First-principles data

[DFT-r2SCAN] CuIn₄O₇ (C2/m), at the lattice parameters of Y₄CuO₇: density of states within about 0.4 eV of the Fermi level = 0.073 states/eV per atom
[DFT-HSE06] Cd₃Zn₂Se₃Te₂ (R3m): calculated band gap = 0.99 eV
[WC] CaAg2Ge2 (I4/mmm): density of states within about 0.2 eV of the Fermi level = 0.299 states/eV per atom
[SevenNet-0 (machine-learned potential)] AlIn₆As₂Sb₅ (Cm): volume = 33.4 Å³ per atom